{"compound": "free-standing Hf0.5Zr0.5O2 slab (parent phase: monoclinic P21/c, orientation: (001), cation layers: 6)", "system": "hafnium and zirconium occupying alternate planes, 4 H2O added to each face of the 27 Å² cell", "method": "r²SCAN+rVV10", "remark": "not checked against measurements; some molecules are loosely bound and turn easily; sensitive to the arrangement of H", "average bond length in cation layer 1 from the surface with the higher vacuum level [Å]": 2.135, "average bond length in cation layer 2 from the surface with the higher vacuum level [Å]": 2.134, "average bond length in cation layer 3 from the surface with the higher vacuum level [Å]": 2.135, "average bond length in cation layer 4 from the surface with the higher vacuum level [Å]": 2.135, "average bond length in cation layer 5 from the surface with the higher vacuum level [Å]": 2.136, "average bond length in cation layer 6 from the surface with the higher vacuum level [Å]": 2.141}
{"compound": "unsupported (101) nanosheet comprising 8 cationic layers of orthorhombic Pca21-HfO2", "system": "polar c axis, 36 Å² surface cell with 3 H2O adsorbed per face and 1 H⁺ moved from the P+ face to the P− face", "method": "r²SCAN+rVV10", "remark": "not checked against measurements", "average bond length in cation layer 1 from the positive polar surface [Å]": 2.091, "average bond length in cation layer 2 from the positive polar surface [Å]": 2.153, "average bond length in cation layer 3 from the positive polar surface [Å]": 2.129, "average bond length in cation layer 4 from the positive polar surface [Å]": 2.130, "average bond length in cation layer 5 from the positive polar surface [Å]": 2.132, "average bond length in cation layer 6 from the positive polar surface [Å]": 2.131}